Simulation summary

Crystal & System & Theory & Remark & Result \\
\hline
freestanding HfO$_2$ membrane with (111) faces and 2 cation layers, derived from the polar oIII polymorph (Pca2_1) & polarization along c, per 45 Å² cell: 4 H$_2$O on each side, 1 H⁺ removed from the positive side and added to the negative side & one-shot HSE06 on r²SCAN+rVV10 orbitals and geometries & not checked against measurements; some molecules are loosely bound and turn easily; sensitive to the arrangement of H; the k-mesh can miss a band edge & ionisation energy (polarization's positive face) 6.96 eV; ionisation energy (polarization's negative face) 5.94 eV \\
bare TiN(100) & reaction [C6H5S]* + Ru(EtCp)2 → EtCp* + [C6H5S]Ru(EtCp) (Ru(EtCp)2 = bis(ethylcyclopentadienyl)ruthenium) at a full inhibitor layer of benzenethiol (bound by PhSH → C6H5S* + ½ H2; 2.8 per nm²), less one molecule per cell,, 1.78 nm² cell, gas at 10 Pa & transition-state theory on rev-vdW-DF2//r²SCAN+rVV10 & not checked against measurements; a lower path may exist; from a constrained structure, not a true saddle; its electronic state is in doubt; with estimated vibrations & Arrhenius activation energy of the reaction from the adsorbed state (250 °C) 2.88 eV; log10 of the rate constant of the reaction from the adsorbed state in s⁻¹ (250 °C) -14.2 \\
MeCpH adsorbed on Ir(111) & MeCpH: 1-methylcyclopentadiene & RPBE//rev-vdW-DF2 & the same calculation in rev-vdW-DF2 missed its lab check & adsorption energy (negative if bound) -0.79 eV; formation energy (against CH4(g) and H2(g)) 6.34 eV \\
lithium–germanium neutral-atom pair in isolation & ΔE = E$_{pair}$ − ΣE_atom, lowest electronic state identified & scalar-relativistic LDA & not checked against measurements & interaction energy (1.3 Å apart) 6.087 eV; interaction energy (1.4 Å apart) 4.047 eV; interaction energy (1.5 Å apart) 2.485 eV; interaction energy (1.6 Å apart) 1.068 eV; interaction energy (1.8 Å apart) -0.703 eV; interaction energy (2 Å apart) -1.562 eV \\
CF2 adsorbed on amorphous SiO2 with 4.1 Si-CH3 per nm² & coverage 0.69 per nm², intact & r²SCAN+rVV10 & one small patch, and a learned potential made the glass; at best metastable, as a reacted form is lower in r2SCAN+rVV10 & deformation energy of the surface 0.01 eV; deformation energy of the adsorbate 0.00 eV; interaction energy of the deformed adsorbate and surface -0.37 eV; nonlocal dispersion term of the adsorption energy -0.23 eV; zero-point energy change on adsorption 0.03 eV; highest harmonic wavenumber of the adsorbate 1223 cm-1 \\
phosphorus–iodine neutral-atom pair in isolation & ΔE = E$_{pair}$ − ΣE_atom, lowest electronic state identified & scalar-relativistic ωB97M-V & not checked against measurements & interaction energy (0.6 Å apart) 874.7 eV; interaction energy (0.7 Å apart) 530.0 eV; interaction energy (0.8 Å apart) 329.3 eV; interaction energy (0.9 Å apart) 214.0 eV; interaction energy (1 Å apart) 144.3 eV; interaction energy (1.1 Å apart) 99.19 eV \\
ZrO$_2$, tetragonal, S.G. P42/nmc, cation sites 3.12% Mg and 3.12% W & zero stress, one Zr$_{30}$MgWO$_{64}$ special quasirandom structure (SQS) & r²SCAN+rVV10 & not checked against measurements & mean optical permittivity 5.07 \\
CaTiO$_3$ perovskite & (110) film clamped to the lattice of SrRuO3, space group Pna21, pseudocubic axes a ≤ b, single domain at 0 K and fixed strain & PBEsol & the same calculation in r2SCAN+rVV10 missed its lab check; the cell is polar, so this may be a frozen ferroelectric's response; r2SCAN+rVV10 overestimates undoped CaTiO3's permittivity & lowest principal static permittivity 55.9; middle principal static permittivity 186; highest principal static permittivity 204 \\
antipolar o-phase of Hf$_{0.5}$Zr$_{0.5}$O$_2$ with space group P 2_1/b 2_1/c 2_1/a (Pbca) & film constrained in plane to the (111) net of the polar phase, biaxially strained by +3%, own lowest-energy orientation, alloy modeled by one Hf$_{16}$Zr$_{16}$O$_{64}$ SQS & PBEsol & not checked against measurements & energy relative to the polar Pca21 film 3.0 meV per formula unit \\
CCHCHCHCH(C)O adsorbed on Ru(10-11) & - & r²SCAN+rVV10//rev-vdW-DF2 & the same calculation in rev-vdW-DF2 missed its lab check & formation energy (against CH4(g), H2O(g) and H2(g)) 5.87 eV \\
bare Pt(111) & reaction [C5H6O2]H* + Hf(NMe2)4 → [C5H6O2]Hf(NMe2)3* + HNMe2 (Hf(NMe2)4 = tetrakis(dimethylamido)hafnium) at a full inhibitor layer of acetylacetone (enol) (bound by Hacac → C5H7O2* + ½ H2; 2.4 per nm²), 1.67 nm² cell, gas at 10 Pa & transition-state theory on r²SCAN+rVV10 & not checked against measurements; with estimated vibrations & Arrhenius activation energy of the reaction from the adsorbed state (250 °C) 0.12 eV; log10 of the prefactor of the reaction from the adsorbed state in s⁻¹ (250 °C) 13.1; log10 of the rate constant of the reaction from the adsorbed state in s⁻¹ (250 °C) 11.9; log10 of the reverse rate constant in s⁻¹ (250 °C) -2.5; Arrhenius activation energy of desorption of the gaseous product (250 °C) 0.78 eV; log10 of the prefactor of desorption of the gaseous product in s⁻¹ (250 °C) 17.5 \\
B substituting for one Si atom in the top layer of Si/Ti-terminated Ti$_5$Si$_3$(0001) & - & r²SCAN+rVV10 on rescaled rev-vdW-DF2 geometries & the same calculation in rev-vdW-DF2 missed its lab check on pure metals; the slab may have a lower magnetic state & substitution energy (B taken from gaseous BH3 minus 3/2 H2, Si returned to solid Si) 0.26 eV; segregation energy (from the like site 5.1 Å deep, negative if this site is favored) 0.03 eV \\
*Ta(NH)I$_4$ → *Ta(HI)NI$_3$ on ε-TaN(10-11) (N-terminated) & - & rev-vdW-DF2 & this method puts whole depositions too far uphill & reaction energy (each species adsorbed separately) 2.20 eV \\
HCl-treated amorphous Al$_2$O$_3$ (bare before treatment, 2.7 HCl/nm² adsorbed) & 1.11 nm² supercell & r²SCAN+rVV10 & a rebuilt layer, which a real surface needn't reach; one patch of a glass that a learned potential made & highest occupied level of the slab's upper half (relative to vacuum) -7.56 eV; lowest unoccupied level of the slab's upper half (relative to vacuum) -3.02 eV \\
Cl-covered Si(001)-2×1 & reaction GeH2(g) + Cl* → GeH2Cl* (insertion in a surface bond) at a surface Ge atom next to Ge, 2.36 nm² supercell & HSE06-D3(BJ)//r²SCAN+rVV10 & not checked against measurements & adsorption energy before reaction (negative if bound) -0.63 eV; reaction energy (from the separated reactants to the product) -2.36 eV \\
gas-phase negative ion formation via e⁻ + PtF$_3$ → PtF$_2$⁻ + F & - & CCSD(T)//ωB97X-D3(BJ) & not checked against measurements & thermochemical threshold energy at 0 K -1.04 eV \\